Computed values

Task: estimate the RPBE on rescaled r2SCAN geometries result for a suspended (110)-oriented film, 0.67 nm in thickness, of Rh in Fm-3m (thickness: 5 atomic layers, top-side adsorbate: ordered F at 9.8 atoms/nm², temperature: 300 K, transport direction: [001]) (remark: not checked against measurements; functionals differ widely on its moments).
Answer: ballistic conductance per width (Fermi level shifted by -0.2 eV) 8.47 G₀/nm, ballistic conductance per width (Fermi level shifted by -0.1 eV) 7.07 G₀/nm, ballistic conductance per width (Fermi level shifted by +0.1 eV) 8.70 G₀/nm and ballistic conductance per width (Fermi level shifted by +0.2 eV) 8.70 G₀/nm

Task: estimate the rev-vdW-DF2//r2SCAN+rVV10 result for the reaction 1/2 F2(g) → F(surface) on initially bare Si(100), with buckled dimers (p(2×2)), after adsorbing 1.7 F per nm² (1.18 nm² cell) (remark: r2SCAN+rVV10 missed its lab check on metals).
Answer: mean reaction energy (from zero up to this coverage) -4.59 eV

Q: What does ωB97M-V/SMD//B3LYP-D4 give for Ti–O bond cleavage by HCl in the titanium silicate cluster model Ti(OH)3-OSi(OH)3 in aqueous solution (pathway with the new ligand coordinating to the metal first, 3 additional explicit waters, preformed etchant complex at 1 mol/L) (remark: this method missed its lab check; the metal has fewer neighbors than in many solids, so may react far more easily than its film; the metal may hold too few waters; ωB97M-V's barriers on metals are below measured ones; forms with a further bridge, which can be much lower, were left out)?
A: The gas-phase electronic part of the Gibbs energy barrier at 25 °C is 64.8 kJ/mol, the continuum solvation part of the Gibbs energy barrier at 25 °C is -8.3 kJ/mol, the zero-point part of the Gibbs energy barrier at 25 °C is -12.6 kJ/mol, the thermal enthalpy part of the Gibbs energy barrier at 25 °C is 0.8 kJ/mol and the entropic (-TΔS) part of the Gibbs energy barrier at 25 °C is -2.8 kJ/mol.

Task: estimate the LAK + Boltzmann transport with a constant relaxation time result for PtTe2 in P-3m1 (r²SCAN geometry) (remark: the same calculation in r2SCAN missed its lab check on Hall coefficients for a constant mean free path; without dispersion, so weakly bound layers or chains may lie too far apart).
Answer: ordinary weak-field Hall coefficient at 295 K (negative if electron-like) (field along a) -7.58 ×10⁻¹⁰ m³/C, ordinary weak-field Hall coefficient at 295 K (negative if electron-like) (field along c) -7.36 ×10⁻¹⁰ m³/C and ordinary weak-field Hall coefficient at 295 K (negative if electron-like) (averaged over directions) -7.51 ×10⁻¹⁰ m³/C

Task: estimate the LC-ωPBE-D3(BJ)/SMD//B3LYP-D4 result for the process HF + Si(OH)(SiH3)3 → SiF(SiH3)3 + H2O in the aqueous phase (1 M undissociated species in pure water, implicit solvent only) (remark: checked against only a few measurements; the continuum hydrates HF too weakly).
Answer: Gibbs energy of reaction at 25 °C -29.7 kJ/mol

Task: estimate the r2SCAN with HSE06 band edges result for Cr on Pb's site in tetragonal PbTiO3 in P4mm (remark: less sure for a partly filled d or f shell; the host's gap is unsure; this method missed its lab check).
Answer: transition level above valence band (+3/+1) 0.99 eV, transition level below conduction band (+3/+1) 2.07 eV, transition level above valence band (+1/0) 1.55 eV and transition level below conduction band (+1/0) 1.50 eV

Q: What does ωB97X-D3(BJ) give for gaseous Ti(NMe2)(OH) (name: (dimethylamido)(hydroxo)titanium)?
A: The Ti-N distance is 1.909 Å, the Ti-O distance is 1.830 Å and the N-Ti-O angle is 141 degrees.

Q: What does r²SCAN give for Cl_i migration in zinc-blende GaAs in F-43m (path: the lowest for long-range travel, charge +1)?
A: The migration barrier is 1.17 eV.

Task: estimate the r²SCAN result for ZrO2:Sm (Pca2₁, 6.25% cation-site substitution, 1.56% of O sites vacant for charge balance) (0 GPa, Zr30Sm2O63 quasirandom supercell, single configuration).
Answer: mean static permittivity (at fixed strain) 26.5, static permittivity along the long axis a (at fixed strain) 22.0, static permittivity along b (at fixed strain) 27.9 and static permittivity along the polar axis c (at fixed strain) 29.5

Task: estimate the r²SCAN result for an In atom (bonded to 5 O; 2.86 Å from the defect) at interstitial H (charge -1; as a hydroxyl; nearest metals Zn at 2.2 Å, Zn at 2.4 Å, Zn at 2.4 Å, Ga at 2.6 Å and In at 2.9 Å) in amorphous phase of In-Ga-Zn-O with 1:1:4 cation stoichiometry (remark: not checked against measurements; a learned potential made the glass; it may ionize in a larger cell; metals trap two of the electrons, and in HSE06 such forms are almost never as stable as charge +1; without the cell's charged background, about 0.2 eV higher per unit of positive charge; with the core hole its sign may differ).
Answer: initial-state In 1s binding-energy shift (relative to its element's mean in the defect-free film) -0.44 eV and initial-state In 1s binding-energy shift (relative to the same atom without the defect) -0.03 eV

Q: What does PBE0-D3(BJ) on r2SCAN+rVV10 geometries give for one N2 molecule in organosilicate glass (SiCOH) with CH3/Si = 1 (Si22C22O33H66 model) (at the bottleneck of one simulation cell, centered 1.95 Å from the nearest atom of the unperturbed glass, shortest guest–host contact N···H 2.54 Å) (remark: not checked against measurements; the glass is a bond-switching model; the top is approximate, as no saddle converged)?
A: The barrier to permeation (highest point of the easiest path through the glass, relative to the free gas) is 0.09 eV and the barrier to diffusion (highest point of the easiest path through the glass, relative to the lowest site) is 0.28 eV.

Task: estimate the r²SCAN result for an O vacancy with added 2 H near the interface of amorphous Al2O3 on amorphous InGa3Zn2O8 (2.6 Å into the amorphous InGa3Zn2O8 from interface 1) (remark: one site in one model; shallow levels aren't counted; the passivant doesn't stay bonded at the defect; includes a wider rearrangement of the stack; its depth differs with its charge).
Answer: stable charge with the Fermi level at the VBM of amorphous InGa3Zn2O8 4 e and stable charge with the Fermi level at the CBM of amorphous InGa3Zn2O8 2 e

Task: estimate the transition-state theory on optB88-vdW//r2SCAN+rVV10 result for the reaction O-H* + SnCl4 → O-SnCl3* + HCl on a-Al2O3 with a surface OH coverage of 7.2 per nm² (1.11 nm² supercell, gas pressure 10 Pa) (remark: r2SCAN+rVV10 missed its lab check on sticking probabilities; one patch of a glass that a learned potential made; other bonds change too; the products lie above the transition state; the slab has a lower form).
Answer: Arrhenius activation energy of the reaction from the adsorbed state (250 °C) 0.55 eV, log10 of the rate constant of the reaction from the adsorbed state in s⁻¹ (250 °C) 6.2 and log10 of the reaction probability per collision (250 °C) -0.1

Task: estimate the LAK + Boltzmann transport with a constant mean free path result for In3Rh in P4_2/mnm (r²SCAN geometry) (remark: not checked against measurements).
Answer: transverse orbital magnetoresistance Δρ/ρ (averaged over three axes, with field times mean free path at 100 T nm) 2.6 %, transverse orbital magnetoresistance Δρ/ρ (averaged over three axes, with field times mean free path at 1000 T nm) 83 %, longitudinal orbital magnetoresistance Δρ/ρ (averaged over three axes, with field times mean free path at 100 T nm) 1.6 % and longitudinal orbital magnetoresistance Δρ/ρ (averaged over three axes, with field times mean free path at 1000 T nm) 40 %

Task: estimate the rev-vdW-DF2 result for gaseous Cu2(C10H17N2)2 in the saturated vapor over solid Cu2(C10H17N2)2 (C10H17N2 has SMILES CC1(C)CC2CC(C)(C)[N-]C2=N1) (molecular crystal, space group Pbca, Z = 4) (remark: this method missed its lab check on differences between like compounds; melting and decomposition are ignored; this method overstates metal-organics' vapor pressures, on average over tenfold; this functional's sublimation energies depend on the pseudopotentials).
Answer: mole fraction (at the temperature where the vapor pressure is 1 Torr) 1

Task: estimate the r2SCAN with a full core hole result for an O atom (neighbours In at 2.10 Å (which has 5 O), In at 2.17 Å (5 O), In at 2.27 Å (5 O), In at 2.39 Å (6 O); 2.72 Å from the defect) at an O vacancy (charge 0; the missing O was bonded to 4 In; nearest metals In at 2.0 Å, In at 2.0 Å, In at 2.4 Å, In at 2.7 Å and In at 4.0 Å) in In2O3 with an amorphous structure (broadening width 1 eV, energies corrected to reproduce the experimental peak in ZnO) (remark: such values missed their lab check; a learned potential made the glass; it may ionize in a larger cell).
Answer: onset of the O K-edge absorption (where the cross-section reaches 0.25 Mb) 531.36 eV, centroid of the O K-edge absorption (over 528 to 548 eV) 537.94 eV, peak energy of the O K-edge absorption (1st of 3 peaks) 533.4 eV, peak energy of the O K-edge absorption (2nd of 3 peaks) 538.0 eV and peak energy of the O K-edge absorption (3rd of 3 peaks) 544.8 eV